Simulation summary

saddle-point configuration for an inward H hop at the Ru(101̄0) surface, 1.4 H atoms per nm², between the lowest-energy site up to 2.15 Å below the surface and the lowest-energy site 2.15–4.3 Å below it by rev-vdW-DF2 → ν_⊥(H) (lower of two modes perpendicular to the path, fixed host) 1751 cm-1, higher of the two H vibrational frequencies perpendicular to the path (host atoms fixed) 1793 cm-1
interstitially dissolved H in the subsurface region of NiSi(111) terminated by Ni and Si, axes b < a < c, 1.3 H atoms/nm², most stable site 2.15 to 4.3 Å deep by rev-vdW-DF2 → lowest of three vibrational eigenfrequencies with only the H atom free to move 577 cm-1, middle of the three vibrational frequencies of H (host atoms fixed) 802 cm-1, highest of three vibrational eigenfrequencies with only the H atom free to move 1074 cm-1
H absorbed interstitially just under the Si-terminated TaSi₂(101̄2) surface, H in its lowest-energy position at 2.15–4.3 Å depth, 1.0 atoms nm⁻² by rev-vdW-DF2 → lowest of three vibrational eigenfrequencies with only the H atom free to move 547 cm-1, middle of the three vibrational frequencies of H (host atoms fixed) 1045 cm-1, highest of three vibrational eigenfrequencies with only the H atom free to move 1413 cm-1
an extra H atom in amorphous Ti35Al15N50, in one cell, at the most stable site, with nearby atoms Al 1.84, Ti 1.92, Ti 2.06 Å away by r2SCAN (remark: a learned potential made the glass) → vibration frequency of the softest of the three hydrogen modes in a static host 647 cm-1, H vibrational frequency (host atoms fixed, middle of three modes) 1162 cm-1, vibration frequency of the stiffest of the three hydrogen modes in a static host 1412 cm-1
atomic H on the Al-terminated RuAl(100) surface, 1.4 H atoms/nm², most stable site by rev-vdW-DF2 → lowest of three vibrational eigenfrequencies with only the H atom free to move 486 cm-1, middle of the three vibrational frequencies of H (host atoms fixed) 496 cm-1, highest of three vibrational eigenfrequencies with only the H atom free to move 1690 cm-1
added hydrogen atom in amorphous Cu₅₀Zr₅₀, 2.04, 2.08, 2.11 and 2.11 Å from four nearby zirconium atoms, at one cell's lowest-energy site by r2SCAN (remark: a learned potential made the glass) → vibration frequency of the softest of the three hydrogen modes in a static host 1037 cm-1, H vibrational frequency (host atoms fixed, middle of three modes) 1106 cm-1, vibration frequency of the stiffest of the three hydrogen modes in a static host 1243 cm-1
saddle-point configuration for an inward H hop at the Mo(110) surface, 1.8 × 10¹⁴ H atoms/cm², between the preferred adsorption site and the preferred site up to 2.15 Å below the surface by rev-vdW-DF2 → ν_⊥(H) (lower of two modes perpendicular to the path, fixed host) 1372 cm-1, higher of the two H vibrational frequencies perpendicular to the path (host atoms fixed) 1720 cm-1
the transition state for diffusion of H into the Pd(100) surface, 1.6 H atoms/nm², between its most stable site on the surface and that up to 2.15 Å deep by rev-vdW-DF2 → ν_⊥(H) (lower of two modes perpendicular to the path, fixed host) 1094 cm-1, higher of the two H vibrational frequencies perpendicular to the path (host atoms fixed) 1319 cm-1
atomic H on the Si-terminated C54-TiSi2(111) surface, axes a < b < c, the most weakly bound atom of an adsorbed layer of 10.3 H atoms/nm² (7 per cell), with the others left on the surface, most stable site by rev-vdW-DF2 (remark: the clean surface is partly reconstructed; the layer reconstructs the surface, and other reconstructions may be lower) → lowest of three vibrational eigenfrequencies with only the H atom free to move 664 cm-1, middle of the three vibrational frequencies of H (host atoms fixed) 952 cm-1, highest of three vibrational eigenfrequencies with only the H atom free to move 1227 cm-1
hydrogen atom adsorbed on the (110) surface of tungsten, H areal density 1.8 nm⁻², minimum-energy site by rev-vdW-DF2 → lowest of three vibrational eigenfrequencies with only the H atom free to move 718 cm-1, middle of the three vibrational frequencies of H (host atoms fixed) 818 cm-1, highest of three vibrational eigenfrequencies with only the H atom free to move 1187 cm-1
H_ad on IrSi(011) (Si termination), axes b < a < c, the most weakly bound atom of an adsorbed layer of 10.2 H atoms/nm² (8 per cell), with the others left on the surface, most stable site by rev-vdW-DF2 → lowest of three vibrational eigenfrequencies with only the H atom free to move 577 cm-1, middle of the three vibrational frequencies of H (host atoms fixed) 685 cm-1, highest of three vibrational eigenfrequencies with only the H atom free to move 2072 cm-1